DFT results

Within harmonic transition-state theory on r²SCAN+rVV10//rev-vdW-DF2, dissociation of adsorbed SiHI2 into SiI2* and H* on Si-terminated t-WSi2(112) (tetragonal) (remark: the same calculation in rev-vdW-DF2 missed its lab check on barriers; a pose with a barely broken bond is lower; no saddle, as the path falls straight to the products) is found to have a log10 of the backward rate constant in s⁻¹ (300 °C, per site at unit coverages) of 5.1.